Calculated properties

1. ZnSe(110) [F-43m] covered by SrMg2N2(0001) [P-3m1]: r2SCAN+rVV10 with HSE06 band edges valence offset (film less substrate) 0.962 eV, conduction offset (film less substrate) 1.57 eV
2. CdS(10-10) [P63mc] covered by SrF2(111) [Fm-3m]: r2SCAN+rVV10 with HSE06 band edges valence offset (film less substrate) -3.65 eV, conduction offset (film less substrate) 3.23 eV
3. Pm-3m CsPbF3(110) on Pm-3m SrTiO3(110): r2SCAN+rVV10 with HSE06 band edges valence offset (film less substrate) 1.09 eV, conduction offset (film less substrate) 0.514 eV
4. BaHBr(001) [P4/nmm] covered by SrSe(100) [Fm-3m]: r2SCAN+rVV10 with HSE06 band edges valence offset (film less substrate) 0.624 eV, conduction offset (film less substrate) -0.516 eV
5. 6H SiC(10-10) covered by SnSe(010) [Cmcm]: r2SCAN+rVV10 with HSE06 band edges valence offset (film less substrate) 0.819 eV, conduction offset (film less substrate) -1.61 eV
6. Fm-3m CaO(100) on Ia-3 Lu2O3(100): r2SCAN+rVV10 with HSE06 band edges valence offset (film less substrate) 0.175 eV, conduction offset (film less substrate) -0.229 eV
7. NaBiO3(0001) [R-3] covered by MgBr2(0001) [P-3m1]: r2SCAN+rVV10 with HSE06 band edges valence offset (film less substrate) -0.568 eV, conduction offset (film less substrate) 2.26 eV
8. RbLaO2(10-14) [R-3m] covered by PbTiO3(110) [Pm-3m]: r2SCAN+rVV10 with HSE06 band edges valence offset (film less substrate) -0.303 eV, conduction offset (film less substrate) -2.34 eV
9. P-3m1 Pr2O3(0001) on Cmcm Ta3N5(001): r2SCAN+rVV10 with HSE06 band edges (remark: 4f levels left out) valence offset (film less substrate) -1.09 eV, conduction offset (film less substrate) 1.87 eV
10. FeP2(001) [Pnnm] covered by Si3N4(10-10) [P31c]: r2SCAN+rVV10 with HSE06 band edges valence offset (film less substrate) -1.04 eV, conduction offset (film less substrate) 3.49 eV
11. GaF3(0001) [R-3c] covered by AlF3(0001) [R-3c], coincidence cell 3: r2SCAN+rVV10 with HSE06 band edges valence offset (film less substrate) 0.179 eV, conduction offset (film less substrate) 3.16 eV
12. YScO3(001) [Pnma] covered by MgAl2O4(110) [Fd-3m]: r2SCAN+rVV10 with HSE06 band edges valence offset (film less substrate) -0.827 eV, conduction offset (film less substrate) 0.140 eV
13. CuGaSe2(101) [I-42d] covered by ThO2(110) [Fm-3m], coincidence cell 2: r2SCAN+rVV10 with HSE06 band edges valence offset (film less substrate) -2.00 eV, conduction offset (film less substrate) 2.67 eV
14. Fm-3m NaCl(100) on Pnma GdScO3(001), fit 2: r2SCAN+rVV10 with HSE06 band edges (remark: 4f levels left out) valence offset (film less substrate) -1.97 eV, conduction offset (film less substrate) -1.56 eV
15. CdP2(100) [Pna21] covered by Si(110) [Fd-3m]: r2SCAN+rVV10 with HSE06 band edges valence offset (film less substrate) 0.586 eV, conduction offset (film less substrate) -0.415 eV
16. AgInS2(101) [I-42d] covered by Li2S(111) [Fm-3m], coincidence cell 2: r2SCAN+rVV10 with HSE06 band edges valence offset (film less substrate) -0.710 eV, conduction offset (film less substrate) 2.16 eV
17. Ba4Ta2O9(10-10) [P63/m] covered by NaBr(110) [Fm-3m]: r2SCAN+rVV10 with HSE06 band edges valence offset (film less substrate) -0.499 eV, conduction offset (film less substrate) -0.762 eV
18. BaSnF6(11-20) [R-3] covered by BaTiF6(11-20) [R-3m]: r2SCAN+rVV10 with HSE06 band edges valence offset (film less substrate) 0.587 eV, conduction offset (film less substrate) -0.526 eV
19. BaHfN2(001) [P4/nmm] covered by SrF2(110) [Fm-3m], coincidence cell 2: r2SCAN+rVV10 with HSE06 band edges valence offset (film less substrate) -6.31 eV, conduction offset (film less substrate) 0.617 eV
20. Fm-3m NaBr(110) on I-42d CdGeAs2(110), fit 2: r2SCAN+rVV10 with HSE06 band edges valence offset (film less substrate) -2.91 eV, conduction offset (film less substrate) 1.97 eV
21. R-3m Ba3Nb2O8(01-12) on P4/nmm BaHfN2(001): r2SCAN+rVV10 with HSE06 band edges valence offset (film less substrate) -4.08 eV, conduction offset (film less substrate) -0.0276 eV
22. CuInSe2(110) [I-42d] covered by CuI(110) [F-43m]: r2SCAN+rVV10 with HSE06 band edges valence offset (film less substrate) -0.0325 eV, conduction offset (film less substrate) 1.78 eV
23. BaTiO3(100) [Amm2] covered by ZnSe(100) [F-43m], coincidence cell 2: r2SCAN+rVV10 with HSE06 band edges valence offset (film less substrate) 1.81 eV, conduction offset (film less substrate) 0.632 eV
24. SrSiO3(10-1) [C2/c] covered by CaZnF4(112) [I41/a]: r2SCAN+rVV10 with HSE06 band edges valence offset (film less substrate) -2.05 eV, conduction offset (film less substrate) -0.688 eV
25. Ca2AsI(0001) [R-3m] covered by Al5C3N(0001) [P63/mmc]: r2SCAN+rVV10 with HSE06 band edges valence offset (film less substrate) 0.455 eV, conduction offset (film less substrate) 0.652 eV
26. AlInP2(100) [P-4m2] [zincblende (110)] covered by SrHfO3(010) [Pnma], coincidence cell 4: r2SCAN+rVV10 with HSE06 band edges valence offset (film less substrate) -3.47 eV, conduction offset (film less substrate) 0.0900 eV
27. F-43m ZnS(100) on I4/mmm Sr2ZnN2(001): r2SCAN+rVV10 with HSE06 band edges valence offset (film less substrate) -1.65 eV, conduction offset (film less substrate) 0.134 eV
28. SiC2N4(110) [Pn-3m] covered by NaTmS2(0001) [R-3m]: r2SCAN+rVV10 with HSE06 band edges (remark: 4f levels left out) valence offset (film less substrate) 2.16 eV, conduction offset (film less substrate) -0.236 eV
29. PbZrO3(100) [Pbam] covered by CuI(110) [F-43m], coincidence cell 2: r2SCAN+rVV10 with HSE06 band edges valence offset (film less substrate) 0.718 eV, conduction offset (film less substrate) -0.260 eV
30. P21/m TiS3(101) on Ia-3 In2O3(100), fit 2: r2SCAN+rVV10 with HSE06 band edges valence offset (film less substrate) 2.14 eV, conduction offset (film less substrate) 0.626 eV
31. Si(100) [Fd-3m] covered by Na2S(111) [Fm-3m], coincidence cell 2: r2SCAN+rVV10 with HSE06 band edges valence offset (film less substrate) -2.25 eV, conduction offset (film less substrate) 0.221 eV
32. Bi12GeO20(100) [I23] covered by KBr(100) [Fm-3m]: r2SCAN+rVV10 with HSE06 band edges valence offset (film less substrate) 0.120 eV, conduction offset (film less substrate) 2.27 eV